Compound, System, Theory, Remark, Result
CH3CH2CH3(a) → CH3CH2CH2(a) + H(a) on the Ir(100) facet, -, rev-vdW-DF2, this method missed its lab check, reaction barrier measured from the adsorbed reactant 0.37 eV; transition-state energy referenced to the vapor-phase reactant -0.08 eV
elementary step (CH3)3CNH2(ad) → CH3C(CH2)(CH3)NH2(ad) + H(ad) on acac-modified Rh(111) (ligand density 1.9 nm⁻²), "1.57 nm² cell, acac: acetylacetonate", rev-vdW-DF2, this method missed its lab check on clean surfaces' barriers, reaction barrier measured from the adsorbed reactant 0.65 eV
reaction H2O* → OH* + H* on Ru(10-15) precovered with 1.2 DMBD per nm², "1.69 nm² cell, dmbd: 2,3-dimethylbutadiene", optB88-vdW//rev-vdW-DF2, the same calculation in rev-vdW-DF2 missed its lab check on clean surfaces' barriers, "reaction barrier measured from the adsorbed reactant 0.53 eV; reverse barrier height, E_b,rev, from products at infinite separation on the surface 1.48 eV"
the reaction Mo((CH3)3CN)2(N(CH3)2)2* → Mo((CH3)3CN)2(CH3NCH2)(N(CH3)2)* + H* on Mo(110) precovered with 2.3 (CH3)3CN per nm², 1.75 nm² cell, RPBE//rev-vdW-DF2, "the reactant is unbound in this method, so this means little", reaction barrier measured from the adsorbed reactant 1.02 eV